DFT results

Sc$_{3}$In$_{2}$Al (space group P4/mmm), In-site Ge, 1 in 8 by mBEEF (remark: doubtful: it includes the strain energy of another functional's geometry) -> substitution energy 0.15 eV
Nb$_{4}$O$_{5}$ (space group P4$_{2}$/nmc), Nb-site Mg, 1 in 16 by PBEsol -> substitution energy 0.36 eV
In$_{5}$GaAs$_{6}$ (space group P3m1), As-site P (site 6 of 6), 1 in 18 by PBEsol -> substitution energy -0.04 eV
Sc$_{4}$AsSbBi$_{2}$ (space group P2/m), Sb-site S, 1 in 4 by SevenNet-0 (machine-learned potential) -> substitution energy -2.27 eV
6H-BaRuO3 (space group P63/mmc), K substituting for Ba (site 1 of 2), 1 in 6 by PBEsol -> substitution energy 2.82 eV
CdIn$_{2}$Se$_{4}$ (space group Fmm2), In-site Sc (site 2 of 2), 1 in 8 by rVV10 (remark: doubtful: it includes the strain energy of another functional's geometry) -> substitution energy -2.10 eV
Y$_{2}$GeCl$_{2}$, Cl-site S in a sheet, 1 in 14 by HSE06 -> substitution energy 0.92 eV
Ta$_{4}$Pt$_{5}$Ge$_{5}$ (space group P1), Ge-site Sn (9-fold site), 1 in 10 by vdW-DF3-opt2 (remark: doubtful: it includes the strain energy of another functional's geometry) -> substitution energy 0.08 eV